DFT results

Task: estimate the r²SCAN result for MnCu<sub>2</sub>SiS<sub>3</sub>Te in Cm (remark: not the ground state).
Answer: avg. NN distance at the Mn site (4 neighbors) 2.511 angstrom

Task: estimate the PBEsol result for BiMn<sub>3</sub>I<sub>3</sub> in Pm (remark: not the ground state).
Answer: avg. NN distance at the Mn site (4 neighbors) 2.730 angstrom

Q: What does r²SCAN give for Mn<sub>3</sub>MgSeSTe<sub>2</sub> in Pm (remark: not the ground state)?
A: The avg. NN distance at the Mn site (4 neighbors) is 2.632 angstrom.

Task: estimate the r²SCAN result for MnHgCdMgO<sub>4</sub> in Cm (remark: not the ground state).
Answer: avg. NN distance at the Mn site (4 neighbors) 1.998 angstrom

Q: What does PBEsol give for VMn<sub>2</sub>O<sub>4</sub> in C2/m (remark: not the ground state)?
A: The avg. NN distance at the Mn site (4 neighbors) is 2.009 angstrom.